DFT results

At the rev-vdW-DF2 level, molybdenum ad-atom on a single freestanding sheet of 2H-phase WS2 (remark: the same atoms are lower as another defect; not checked against measurements) shows a formation energy when neutral (from bcc Mo) of 5.74 eV.
At the HSE06 hybrid DFT level, Sn on Mo's site in free-standing monolayer 2H-MoS2 (remark: not checked against measurements) shows a formation energy when neutral (from α-Sn and bcc Mo) of 5.69 eV.